According to DD-RSH-CAM, Rh on Si's site in Si2CN4 [Aea2] has a r$_{min}$(Rh–N), charge state q = -1 of 1.95 Å, a displacement of Rh from the lattice site in charge state -1 of 0.39 Å, a r$_{min}$(Rh–N), charge state q = -2 of 2.07 Å, a displacement of Rh from the lattice site in charge state -2 of 0.40 Å, a r$_{min}$(Rh–N), charge state q = -3 of 2.17 Å and a displacement of Rh from the lattice site in charge state -3 of 0.70 Å.